| compound | space group | system | theory | remark | result |
|---|---|---|---|---|---|
| ZnInGaO4 | R3m, No. 160 | vanadium substituting for In, ordered structure, +2 charge state | PBEsol (partly with r2SCAN force constants) + T-matrix | not checked against measurements; the defect's scattering is probably a little low; a charged defect's resonance can depend on the cell's size; the change in the bonds probably reaches beyond the atoms calculated; the real, disordered material conducts heat much less well | lowest resonance frequency in phonon scattering from the phase shifts, including broad resonances 2.3 THz |
| splitting of CH3OH* into CH3* and OH* on the (111) face of iridium with preadsorbed oxygen at 9.7 × 10¹⁴ cm⁻² | - | lateral cell area: 1.03 nm² | RPBE//rev-vdW-DF2 | the barrier may be too high, as the path starts above the reactants' lowest state; the layer rearranges into a higher form than its reference, and a lower one may exist; the search may have missed a lower arrangement of the layer | transition-state energy relative to the gas-phase reactant 2.59 eV; transition-state energy relative to that on the clean surface, both referenced to the gas phase 0.35 eV |
| amorphous HfO2 on amorphous InGa3Zn2O8 | - | O atom (bonded to 2 Ga at 1.89 to 1.96 Å, 1 In at 2.14 Å and 1 Zn at 2.22 Å; 3.6 Å from the defect's centre; 2.6 Å into the amorphous InGa3Zn2O8 from the interface) at an O vacancy with 2 N in place of 2 O beside it (charge +6; 0.5 Å into the amorphous InGa3Zn2O8 from the interface) in a stack | r2SCAN ΔSCF on HSE06 geometries | atoms' shifts narrowly missed their lab check; one small model of the interface; includes a wider rearrangement of the stack; an unsure alignment; atoms move off their sites; the defect has rebonded away from its first site | O 1s core-level shift with respect to the mean binding energy in the interior of a-InGa3Zn2O8 without the defect 1.04 eV |
| (10-14) CoCl2 with one additional CoCl2 unit | - | reaction Co(N2H4)2* + 2 Cl* → CoCl2(N2H4)2(g) at the added Co atom (originally bonded to 4 Cl), A = 1.49 nm² per surface cell | r2SCAN+rVV10 | not checked against measurements; another spin state is close in energy | energy required for desorption of the etch product 2.47 eV |
| α-quartz SiO2(10-10) surface with vicinal silanols at 7.6 per square nanometre | - | C atom (bonded to 3 H and Al; C-Al 1.95 Å) of intact adsorbed AlMe2Cl, adsorption density 0.76 nm⁻² | HSE06 ΔSCF on r2SCAN+rVV10 geometries | its lab check passed, but had no case like this | BE(C 1s) relative to E_vac of the surface prior to adsorption (single-line experimental calibration) 288.64 eV |
| solid Rh(C6H8)(C5H4Me) (C6H8 has SMILES C1=CCCC=C1) | - | molecular crystal, SG P21/c, 4 f.u./primitive cell, hypothetical packing modeled on the Ir analog | rev-vdW-DF2 | this method missed its lab check on differences between like compounds | ΔZPVE (solid → vapor) -4.1 kJ/mol |
| HfZrO4 | Pc, No. 7 | Al–Y defect pair (Al_{Zr}–Y_{Hf}), polar orthorhombic phase, Hf and Zr in alternate (001) planes, charge -1, spin 1/2, about C1 symmetry, nucleus: O with 1 Al at 2.00 Å, 1 Zr at 2.06 Å and 1 Hf at 2.17 Å, 2.47 Å from the atom with the most spin | hybrid DFT (HSE06) | this charge is never the stable one | principal component of A(¹⁷O) with the smallest absolute value -5.61 MHz; oxygen-17 hyperfine interaction tensor eigenvalue with the middle absolute value -6.02 MHz; largest-magnitude principal value of the ¹⁷O hyperfine tensor -55.4 MHz; core-polarisation term of the isotropic ¹⁷O HFCC 13.8 MHz |
| 4H-SiC | P6_3mc, No. 186 | Cl–N defect pair (Cl_{C}–N_{C}), most stable geometry for each charge state | DFT (r2SCAN) | not checked against measurements | relaxation volume in charge state 0 13.6 Å^3; biaxial strain coefficient of the formation energy, (001) plane, tensile strain positive, charge state q = 0 -380 meV/%; rate of change of the formation energy with uniaxial-stress tensile strain along [100], q = 0, lowest value over orientations -260 meV/%; rate of change of the formation energy with uniaxial-stress tensile strain along [100], q = 0, highest value over orientations -87 meV/% |
| clean GaN(10-10) under −1.5% biaxial strain | - | reaction Ga(CH3)3(g) → Ga(CH3)2* + CH3* (dissociative adsorption; Ga(CH3)2 goes to the N atom and CH3 to the Ga atom) at two bonded surface atoms (bare Ga and bare N), lateral cell area of 1.28 nm² | rev-vdW-DF2//r2SCAN+rVV10 | not checked against measurements | precursor-state adsorption energy before reaction (negative = bound) -1.43 eV; reaction energy from separated reactants to product -2.33 eV |
| monoclinic HfO2 | P2_1/c, No. 14 | W–vacancy defect pair (W_{Hf}–V_{O}), 4-fold Hf-coordinated O site, mean distance 2.20 Å, total magnetic moment 1 μB for q = +1 and 2 μB for q = 0 | HISS | such values missed their lab check | Franck–Condon shift dFC in charge state +1, from the geometry of charge state 0 0.89 eV; Huang–Rhys factor on the q = +1 potential energy surface, starting from the q = 0 structure 20; 1D effective phonon energy ħΩ, charge +1, +1/0 CCD 36 meV; Franck–Condon shift dFC in charge state 0, from the geometry of charge state +1 0.90 eV; Huang–Rhys factor on the q = 0 potential energy surface, starting from the q = +1 structure 21; 1D effective phonon energy ħΩ, charge 0, +1/0 CCD 35 meV |
| TaN | P-62m, No. 189 | W diffusing interstitially | optB86b-vdW on r2SCAN geometries | not checked against measurements; may not be converged with the cell's size | formation energy of the highest transition state for W migration, referenced to bulk W 12.08 eV |
| GaAlSb2 | P-4m2, No. 115 | Ca substituting for Ga, chemically ordered alloy | hybrid DFT (HSE06) | not checked against measurements | highest thermodynamically stable charge state 0.00 e; q_min (lowest stable charge state) -1 e |